First-principles data

DFT-r2SCAN predicts that CuMn$_4$GaSe$_8$ [F-43m] has a number of electrons in occupied 4p states per Ga atom of 1.7, a number of electrons in occupied 4p states per Se atom of 4.7 and an occupied Se 4p band center relative to the Fermi level of -3.35 eV.
r²SCAN+U predicts that Al$_2$CrO$_5$ [Cmcm] has a number of electrons in occupied 3p states per Al atom of 0.6, a mean energy of the filled aluminum 3p states measured from the valence band edge of -4.45 eV, a number of electrons in occupied 3d states per Cr atom of 3.9, a mean energy of the filled chromium 3d states measured from the valence band edge of -3.24 eV, a number of electrons in occupied 2p states per O atom of 5.1 and a mean energy of the filled oxygen 2p states measured from the valence band edge of -3.38 eV.
r²SCAN+rVV10 gives CuP$_{10}$ [P-1] a number of electrons in occupied 3d states per Cu atom of 9.7, a mean energy of the filled copper 3d states measured from the valence band edge of -2.96 eV, a number of electrons in occupied 3p states per P atom of 3.4 and a mean energy of the filled phosphorus 3p states measured from the valence band edge of -4.36 eV.
r²SCAN+U predicts that SrCaCrF$_7$ [Pnma] has a number of electrons in occupied 3d states per Cr atom of 3.8, a mean energy of the filled chromium 3d states measured from the valence band edge of -2.01 eV, a number of electrons in occupied 2p states per F atom of 5.7 and a mean energy of the filled fluorine 2p states measured from the valence band edge of -3.41 eV.
DFT-r2SCAN predicts that ScCu$_4$ZnGa$_2$ [R-3m] has a number of electrons in occupied 3d states per Sc atom of 2.0, an occupied Sc 3d band center relative to the Fermi level of -2.04 eV, a number of electrons in occupied 3d states per Cu atom of 9.7, an occupied Cu 3d band center relative to the Fermi level of -3.48 eV, a number of electrons in occupied 3d states per Zn atom of 10 and an occupied Zn 3d band center relative to the Fermi level of -7.81 eV.
DFT-r2SCAN gives Mg3Rh2PdIn3 [P-62m] a number of electrons in occupied 4d states per Rh atom of 8.6, an occupied Rh 4d band center relative to the Fermi level of -2.17 eV, a number of electrons in occupied 4d states per Pd atom of 9.6, an occupied Pd 4d band center relative to the Fermi level of -3.43 eV, a number of electrons in occupied 5s states per In atom of 1.3 and an occupied In 5s band center relative to the Fermi level of -6.10 eV.
DFT-r2SCAN predicts that orthorhombic Y₂RuIrAl [Imm2] has a number of electrons in occupied 4d states per Y atom of 2.0, an occupied Y 4d band center relative to the Fermi level of -2.44 eV, a number of electrons in occupied 4d states per Ru atom of 7.6, an occupied Ru 4d band center relative to the Fermi level of -1.91 eV, a number of electrons in occupied 5d states per Ir atom of 8.1 and an occupied Ir 5d band center relative to the Fermi level of -2.70 eV.
r²SCAN+rVV10 gives C$_{20}$H$_{10}$F$_6$ [C2/c] a number of electrons in occupied 2p states per C atom of 2.6, a mean energy of the filled carbon 2p states measured from the valence band edge of -5.38 eV, a number of electrons in occupied 1s states per H atom of 0.7, a mean energy of the filled hydrogen 1s states measured from the valence band edge of -6.18 eV, a number of electrons in occupied 2p states per F atom of 5.0 and a mean energy of the filled fluorine 2p states measured from the valence band edge of -7.12 eV.